First-principles data

Al₂B₃As₃Sb₂ (Imm2) (pressure: 16 GPa) was studied in r²SCAN, where its lowest ω_opt(Γ) (< 0 if imaginary) equals 42.07 cm-1.

In experiments on Ba3SiSe5 (orthorhombic, Pnma), the band gap is 2.58 eV. Ba₃SiSe₅ (I4/mcm) was studied in HSE, where its theoretical smallest direct gap equals 2.505 eV.

Within r2SCAN+D3(BJ), TaVMoS6 (P3m1) (remark: doubtful) is found to have a Voigt–Reuss–Hill shear modulus of 35.31 GPa, a VRH Young's modulus of 87.23 GPa, an elastic stiffness constant C11 of 206.1 GPa, an elastic stiffness constant C12 of 60.88 GPa, an elastic stiffness constant C13 of 10.43 GPa and an elastic stiffness constant C33 of 49.75 GPa.

Within r²SCAN, zirconium niobium titanium nitride (ZrNbTi₂N₄) (Pmm2) is found to have a density of states N(E) averaged over approximately EF ± 0.2 eV of 0.443 states/eV per atom.

Within HSE12s, sodium bismuth selenide (NaBiSe₂) (R-3m) (in the NaErSe₂ lattice) is found to have a theoretical bandgap energy of 1.73 eV.

VMnAl₂ intermetallic (F-43m) (-3% uniaxial deformation along [110], cell otherwise fixed) was studied in HISS (remark: doubtful: the gap is so narrow that the bands may be crossed or inverted), where its theoretical bandgap energy equals 0.09 eV.

magnesium beryllium nitride (MgBe₂N₂) (P-3m1) was studied in r²SCAN, where its elastic stiffness constant C33 equals 434.2 GPa, its elastic stiffness constant C44 equals 171.4 GPa, its Hill-averaged Poisson ratio equals 0.148, its longitudinal acoustic velocity (polycrystalline average) equals 11.95 km/s, its speed of sound (shear waves, polycrystal) equals 7.680 km/s and its θD^el equals 1278 K.

Within WC, MoNb4CN4 (P3m1) is found to have a density of states N(E) averaged over approximately EF ± 0.2 eV of 0.238 states/eV per atom.

magnesium silver chloride (MgAgCl₃) (P-31m) was studied in r2SCAN+D4, where its orientationally averaged electronic relative permittivity εr,∞ equals 3.216, its zero-frequency electronic refractive index (directional average) equals 1.793 and its birefringence Δn (ne − no) equals -0.065.

Within MACE-MPA-0 (machine-learned potential), L12 ZrPt₃ (Pm-3m) (+1.5% (001) biaxial strain) (remark: without LO-TO splitting) is found to have a highest phonon wavenumber at q = 0 (without LO–TO splitting) of 182 cm-1.

Within r²SCAN, Zr2CuZn6 (P6/mmm) (on the lattice of Zr2AgZn6) is found to have a mean distance to the closest neighbouring atom of 2.614 Å and a ⟨dNN⟩ (Cu site, 14-fold coordination) of 2.898 Å.

PdPtSn₄ intermetallic (P4/mmm) was studied in MACE-MPA-0 (machine-learned potential), where its lowest ω_opt(Γ) (< 0 if imaginary) equals 61.34 cm-1.

Within r²SCAN, SrThCl6 (R-3) is found to have a low-frequency dielectric constant of 7.0.

strontium palladium platinum hydride (Sr₂PdPtH₈) (C2/m) was studied in GGA-PBEsol, where its average electron effective mass equals 0.29 m_e.

SiPtO4 (I41md) was studied in GGA-PBEsol, where its V/N equals 9.3 Å³ per atom.

Within PET-MAD-S 1.6 (machine-learned potential), Cs₂KAt₃ (P-3m1) (remark: doubtful: it relaxed to a cell whose proportions differ from the given one's by over 8%) is found to have a lowest ω_opt(Γ) (< 0 if imaginary) of 24.64 cm-1.